Calculated properties

compound & symmetry & case & theory & result \\
\hline
TiCu₃Zn₄ & P4/mmm & substitutional Au impurity at the Cu site (site 2 of 3), 1 out of 12 & BEEF-vdW & N(E) within ~0.4 eV of E_F 0.501 states/eV per atom \\
Pd₁₂CuIn₃ & P4/mmm & substitutional Cd impurity at the In site (site 1 of 2), 1 out of 6 & GGA-PBEsol & N(E) within ~0.4 eV of E_F 0.834 states/eV per atom \\
WRh₃ & P6₃/mmc & substitutional Cr impurity at the Rh site, 1 out of 18 & GGA-PBEsol & N(E) within ~0.4 eV of E_F 0.682 states/eV per atom \\
Zr₄NbCN₄ & R3̄m & neutral Nb antisite on the Zr site (next to 3 C and 3 N), 30 atoms per supercell & r2SCAN+SOC & N(E) within ~0.4 eV of E_F 0.322 states/eV per atom \\
Pd₂NiZn & P4/mmm & neutral Zn antisite on the Pd site, 32 atoms per supercell & r2SCAN meta-GGA & N(E) within ~0.4 eV of E_F 0.823 states/eV per atom \\
ScVAu4 & P4/mmm & neutral V vacancy, 24-atom cell & v2-sregTM & N(E) within ~0.4 eV of E_F 0.492 states/eV per atom; spin polarization P close to the Fermi level 14.71 %; net spin magnetization integrated over the cell 5.005 μ_B; largest local magnetic moment (spin contribution) 2.078 μ_B \\
ScPt₅P & P4/mmm & - & r2SCAN meta-GGA & N(E) within ~0.4 eV of E_F 0.214 states/eV per atom \\
Ti₆Al₇ & R3̄m & - & r2SCAN meta-GGA & N(E) within ~0.4 eV of E_F 0.575 states/eV per atom \\
La2Pd4Ge3As & P4mm & neutral As-on-Ge antisite (site 3 of 3), 30-atom cell & GGA-PBEsol & N(E) within ~0.4 eV of E_F 0.502 states/eV per atom \\
Co₂WGe₂ & Fmmm & - & HSE06 hybrid DFT & N(E) within ~0.4 eV of E_F 0.460 states/eV per atom; Hill-averaged shear modulus G_H 62.89 GPa; VRH Young's modulus 172.5 GPa; Voigt-Reuss-Hill Poisson ratio ν_VRH 0.371; isotropic aggregate V_P 5.204 km/s; polycrystalline transverse sound velocity 2.354 km/s \\
Mo₄Cr₅ & I4/mmm & neutral Cr vacancy (14-fold site), 27 atoms per supercell & SG4 & N(E) within ~0.4 eV of E_F 0.828 states/eV per atom \\
Mn₂Ge & P6₃/mmc & - & r2SCAN+rVV10 & N(E) within ~0.4 eV of E_F 0.548 states/eV per atom; spin polarization P close to the Fermi level -23.16 %; largest local magnetic moment (spin contribution) 3.465 μ_B \\
B8 AlP & - & substitutional Cr impurity at the Al site, 1 out of 18 & r2SCAN meta-GGA & N(E) within ~0.4 eV of E_F 0.132 states/eV per atom; spin polarization P close to the Fermi level 7.54 %; net spin magnetization integrated over the cell 2.931 μ_B; largest local magnetic moment (spin contribution) 2.863 μ_B \\
B2 CoAl & - & substitutional As impurity at the Al site, 6.25% As doping & GGA-PBEsol & N(E) within ~0.4 eV of E_F 0.572 states/eV per atom; spin polarization P close to the Fermi level 9.10 %; net spin magnetization integrated over the cell 1.829 μ_B; largest local magnetic moment (spin contribution) 0.133 μ_B \\
CeCr2CSi2 & P4/mmm & neutral Ce vacancy, 24-atom cell & HSE06 hybrid DFT & N(E) within ~0.4 eV of E_F 0.404 states/eV per atom \\
Ti₅V₃N₂ & I4/mmm & - & HSE06 hybrid DFT & N(E) within ~0.4 eV of E_F 0.443 states/eV per atom; Hill-averaged shear modulus G_H 120.3 GPa; VRH Young's modulus 301.9 GPa; Γ-point frequency of the computational cell's topmost phonon branch 669.9 cm^-1; Voigt-Reuss-Hill Poisson ratio ν_VRH 0.255; isotropic aggregate V_P 8.337 km/s \\
L10 FePt & - & substitutional Zn impurity at the Fe site, 12.5% Zn doping & r2SCAN meta-GGA & N(E) within ~0.4 eV of E_F 0.573 states/eV per atom; spin polarization P close to the Fermi level -53.00 %; net spin magnetization integrated over the cell 25.31 μ_B; largest local magnetic moment (spin contribution) 3.351 μ_B \\
Sc₃PtAu₂In₃ & P31m & substitutional Cu impurity at the Au site, 1 out of 6 & r2SCAN meta-GGA & N(E) within ~0.4 eV of E_F 0.433 states/eV per atom \\
Fe₅Al₃ & Im3̄m & substitutional Ga impurity at the Al site, 1 out of 12 & AM05 & N(E) within ~0.4 eV of E_F 1.060 states/eV per atom; spin polarization P close to the Fermi level -27.70 %; net spin magnetization integrated over the cell 18.01 μ_B; largest local magnetic moment (spin contribution) 2.168 μ_B \\
BaMg2Zn2Ge2 & R-3m & - & HSEsol & N(E) within ~0.4 eV of E_F 0.183 states/eV per atom \\
CoAlSi & F4̄3m & neutral Al antisite on the Si site, 24 atoms per supercell & HISS & N(E) within ~0.4 eV of E_F 0.438 states/eV per atom \\
IrAg₂Zn₈ & Immm & substitutional Au impurity at the Ag site, 1 out of 8 & GGA-PBEsol & N(E) within ~0.4 eV of E_F 0.265 states/eV per atom \\
Hf₃Ta₂Ga₃ & P3̄1m & neutral Hf vacancy, 48 atoms per supercell & r2SCAN+SOC & N(E) within ~0.4 eV of E_F 0.605 states/eV per atom \\
Ta₃Pd₇Au₂ & I4/mmm & - & N12 & N(E) within ~0.4 eV of E_F 0.513 states/eV per atom \\
TaMnGa₂ & P4/mmm & neutral Ga vacancy, 32 atoms per supercell & GGA-PBEsol & N(E) within ~0.4 eV of E_F 0.571 states/eV per atom; spin polarization P close to the Fermi level -3.25 %; largest local magnetic moment (spin contribution) 2.892 μ_B \\
Sr₆Zn₅Al & Cmmm & - & WC & N(E) within ~0.4 eV of E_F 0.664 states/eV per atom \\
Pd8Ga2Ge & Immm & - & GGA-PBEsol & N(E) within ~0.4 eV of E_F 0.448 states/eV per atom; Hill-averaged shear modulus G_H 48.50 GPa; VRH Young's modulus 133.2 GPa; Voigt-Reuss-Hill Poisson ratio ν_VRH 0.373; isotropic aggregate V_P 4.691 km/s; polycrystalline transverse sound velocity 2.108 km/s \\
TiPt₂CuAl₂ & P2/m & substitutional Ag impurity at the Pt site (12-fold site), 1 out of 12 & rev-vdW-DF2 & N(E) within ~0.4 eV of E_F 0.469 states/eV per atom \\
ordered Zr₀.₅Ti₀.₅N & P4mm & substitutional C impurity at the N site (site 1 of 8), 12.5% C doping & DFT-LDA & N(E) within ~0.4 eV of E_F 0.406 states/eV per atom \\
Zr₂TaSe₅Te & P1 & neutral Se vacancy (site 4 of 5), 36 atoms per supercell & rVV10 & N(E) within ~0.4 eV of E_F 0.416 states/eV per atom \\
RuAl5 & I4/mcm & - & r2SCAN meta-GGA & N(E) within ~0.4 eV of E_F 0.420 states/eV per atom \\
ordered Sr₀.₇₅Ca₀.₂₅Al₂ & Cm & neutral Al vacancy (site 2 of 4), 36 atoms per supercell & GGA-PBEsol & N(E) within ~0.4 eV of E_F 0.509 states/eV per atom \\